DFT results

formula; space group; functional; remark; enthalpy of formation [eV atom⁻¹]
Al4ZnIr5; P4/mmm; DFT-LDA; doubtful: it includes the strain energy of another functional's geometry; -0.83
Hf4Si2AsPTe4; I-42m; PET-OMat-S (machine-learned potential); doubtful: it includes the strain energy of another functional's geometry; -0.77
In3GaTeSeS2; Cm; PBEsol+D3(BJ); -; -0.50
Ba2AuSb; R-3m; vdW-DF3-opt1; doubtful: it includes the strain energy of another functional's geometry; -1.01
TiZrSi; P-62m; mBEEF; -; -0.79
ZrSn2SSe5; P3m1; mBEEF; doubtful: it includes the strain energy of another functional's geometry; -0.70
TlGaO2Cl2; C2/c; SCAN+rVV10; -; -1.28
HfBaAs2; P63/mmc; HSE06 hybrid DFT; -; -1.24
ZnGeO3; R32; DFT (PBEsol); -; -1.59
Bi3SbSSeTe4; Cm; SevenNet-0+D3(BJ) (machine-learned potential); -; -0.26
GaAl4P2As3; I-4m2; r²SCAN+rVV10; -; -0.60
Sn2TeSe5S; Cm; DFT-LDA; -; -0.22
Hg2NiCo; P4/mmm; PET-OMat-S (machine-learned potential); not the ground state; 0.38
Y2GaBP4; Pm; PET-OMat-S (machine-learned potential); -; -0.63
ordered Al0.5Ga0.5Sb0.25As0.75; Pmm2; PET-OMat-S (machine-learned potential); -; -0.32
Al3Ni2La; P6/mmm; r²SCAN+rVV10; -; -0.59
ordered Zn0.5Cd0.5Se; Pmc21; HSE06 hybrid DFT; -; -0.81
In2Au3Sc2; R-3m; MACE-MPA-0 (machine-learned potential); -; -0.55
Al2BaSe4; Cccm; r2SCAN meta-GGA; -; -1.53
Si3Ge2Sn; P3m1; MACE-MPA-0 (machine-learned potential); -; 0.08
Ru3Ir; Pmmm; AM05; -; 0.03
RuScCa2O6; Fm-3m; DFT-LDA; "not the ground state; doubtful"; -2.78
RuMoV2; Fm-3m; DFT (PBEsol); -; -0.26
SnSrO3; R-3c; r2SCAN meta-GGA; -; -2.48